DFT results

ZnBeSeTe (space group P3m1)
functional: SevenNet-l3i5 (machine-learned potential)
lowest Γ-point phonon frequency excluding acoustic modes (imaginary reported as negative): 30.62 cm⁻¹

Ga4Al3P2As5 (space group Imm2)
functional: PET-OMAD-S (machine-learned potential)
E_form: -0.38 eV/atom

CdHg3Zn3Te7 (space group R3m, no. 160), +2.4% biaxial strain parallel to (0001)
functional: r2SCAN meta-GGA
cell parameter a: 4.610 Å
c: 76.37 Å
crystallographic density D_x: 6.392 g/cm³
average nearest-neighbour interatomic distance: 2.743 Å
shortest Cd–neighbor distance in the first coordination shell: 2.827 Å
longest center-to-vertex distance in the Cd coordination polyhedron: 2.833 Å

La3Ag3Sb4 (space group I-43d, no. 220)
functional: DFT (PBEsol)
electron effective mass m*: 0.28 m_e

nickel disilicide (space group Fm-3m, no. 225)
functional: r2SCAN meta-GGA
lowest Γ-point phonon frequency excluding acoustic modes (imaginary reported as negative): 317.9 cm⁻¹

Pr2Zr2O5S2 (space group I4/mmm, no. 139)
functional: TASK
magnetic moment: 0.36 Bohr magnetons per atom

Pd2TeSeO6 (space group Cm, no. 8), uniaxially strained by -1% along [010]
functional: mBEEF
electron effective mass m*: 0.91 m_e

Ti3Nb2V2N7 (space group R3m, no. 160), at 20 GPa
functional: DFT (PBEsol)
atomic volume: 8.9 Å³ per atom